Computed values

| crystal | case | theory | remark | result |
|---|---|---|---|---|
| TiO2 in the rutile structure with Mg on 1 of the Ti sites and 1 O site left vacant in 8 formula units | most energetically favorable configuration examined, (110) film with -2% biaxial misfit strain, symmetry Cm, ideal rutile parent-cell axes a ≤ b | r2SCAN+rVV10 | not checked against measurements; for one orientation of the dopants; undoped rutile TiO2 comes out much too soft; includes local shifts around the defects | mean polar displacement of Ti along a 0.010 Å; mean polar displacement of Ti along b 0.010 Å; mean polar displacement of Ti along c 0.088 Å |
| rutile TiO2 with 2 Al for Ti and 1 O vacancy in 16 formula units | lowest arrangement found, (101) film clamped to the lattice of SnO2, space group P1, the ideal rutile cell's axes | DFT (PBEsol) | not checked against measurements; the rutile cell can't hold a distortion that may lower it; for one orientation of the dopants; undoped rutile TiO2 comes out much too soft; includes local shifts around the defects | mean polar displacement of Ti along a 0.040 Å; mean polar displacement of Ti along b 0.037 Å; mean polar displacement of Ti along c 0.073 Å |
| BaTiO3 (perovskite, 8 f.u. cell, 1 Hf in place of Ti) | R3m phase, no external stress, a ≤ b ≤ c in pseudocubic notation | DFT (LDA) | not checked against measurements; includes local shifts around the defects | mean polar displacement of Ti along a 0.085 Å; mean polar displacement of Ti along b 0.085 Å; mean polar displacement of Ti along c 0.085 Å |
| anatase TiO2 co-doped with 1 Y on Ti and 1 Cl on O sites per 8 formula units | most stable of the configurations tested, unstressed, P1 space group, axes in the ideal anatase setting with a ≤ b | DFT (LDA) | not checked against measurements; functionals give different space groups; includes local shifts around the defects | mean polar displacement of Ti along a 0.059 Å; mean polar displacement of Ti along b 0.021 Å; mean polar displacement of Ti along c 0.018 Å |
| SrTiO3 (perovskite, 4 f.u. cell, 1 Ce in place of Ti) | stress-free, space group P1, pseudocubic axes a ≤ b ≤ c | DFT (LDA) | not checked against measurements; omits the quantum motion that keeps real SrTiO3 non-polar; includes local shifts around the defects | mean polar displacement of Ti along a 0.074 Å; mean polar displacement of Ti along b 0.067 Å; mean polar displacement of Ti along c 0.148 Å |
| anatase TiO2 co-doped with 1 Sc on Ti and 1 Cl on O sites per 8 formula units | most stable of the configurations tested, unstressed, P1 space group, axes in the ideal anatase setting with a ≤ b | r2SCAN+rVV10 | not checked against measurements; functionals give different space groups; includes local shifts around the defects | mean polar displacement of Ti along a 0.071 Å; mean polar displacement of Ti along b 0.012 Å; mean polar displacement of Ti along c 0.022 Å |
| rutile TiO2 with 3 Ga for Ti and 1 interstitial Ga in 16 formula units | lowest arrangement found, stress-free, space group P1, the ideal rutile cell's axes a ≤ b | DFT (PBEsol) | not checked against measurements; the rutile cell can't hold a distortion that may lower it; undoped rutile TiO2 comes out much too soft; includes local shifts around the defects | mean polar displacement of Ti along a 0.012 Å; mean polar displacement of Ti along b 0.006 Å; mean polar displacement of Ti along c 0.018 Å; ionic polarization from formal charges 3.4 μC/cm² |
| TiO2 in the rutile structure with Y on 2 of the Ti sites and 1 O site left vacant in 8 formula units | most stable configuration found, (001)-oriented film, +2% in-plane biaxial strain, Imm2 symmetry, axes of the ideal rutile cell (a ≤ b) | r2SCAN+rVV10 | not checked against measurements; undoped rutile TiO2 comes out much too soft; includes local shifts around the defects | mean polar displacement of Ti along a 0.081 Å; mean polar displacement of Ti along b 0.081 Å; mean polar displacement of Ti along c 0.000 Å; ionic polarization from formal charges 8.5 μC/cm² |
| rutile TiO2 with 1 Bi for Ti and 1 interstitial H in 8 formula units | lowest arrangement found, stress-free, space group P1, the ideal rutile cell's axes a ≤ b | DFT (LDA) | not checked against measurements; undoped rutile TiO2 comes out much too soft; includes local shifts around the defects | mean polar displacement of Ti along a 0.075 Å; mean polar displacement of Ti along b 0.053 Å; mean polar displacement of Ti along c 0.005 Å |
| SrTiO3–CaZrO3 perovskite superlattice with (001) orientation | 1 and 1 cation planes in turn, stress-free, space group Pc, pseudocubic axes a ≤ b | DFT (LDA) | not checked against measurements; omits the quantum motion that keeps real SrTiO3 non-polar | mean polar displacement of Ti along a 0.109 Å; mean polar displacement of Ti along b 0.109 Å; mean polar displacement of Ti along c 0.099 Å |
| anatase TiO2/HfO2 (001) superlattice | 1 and 1 cation planes in turn, stress-free, space group C2, the ideal anatase cell's axes a ≤ b | DFT (PBEsol) | not checked against measurements | mean polar displacement of Ti along a 0.107 Å; mean polar displacement of Ti along b 0.107 Å; mean polar displacement of Ti along c 0.000 Å |
| TiO2 in the rutile structure with Al on 2 of the Ti sites and 1 O site left vacant in 8 formula units | lowest-energy configuration found, (101) film under -1% biaxial strain, space group P1, ideal rutile axes | DFT (LDA) | not checked against measurements; undoped rutile TiO2 comes out much too soft; includes local shifts around the defects | mean polar displacement of Ti along a 0.028 Å; mean polar displacement of Ti along b 0.028 Å; mean polar displacement of Ti along c 0.041 Å; ionic polarization from formal charges 10.4 μC/cm² |